Formula, Symmetry, Case, Functional, Result
BaAg2O2, I4_1/amd, -, DFT-PBEsol, energy of formation -1.1 eV/atom
TlAt (thallium astatide), Fm-3m, "(0 0 1) face, slab thickness = 3.5 Å", HISS, electron affinity 2.7 eV
Ca4Mg6ZnIn3, P1, -, DFT-PBEsol, density of states within about 0.4 eV of the Fermi level 0.542 states/eV per atom; energy of mixing from Ca2Mg3Zn2 and Ca2Mg3In2 in the C2/m structure 2.126 meV/atom
CoCu3Sn6, P2_1/c, "(0 0 1) face, slab thickness = 13.7 Å", DFT-HSE06, density of states within about 0.2 eV of the Fermi level 0.350 states/eV per atom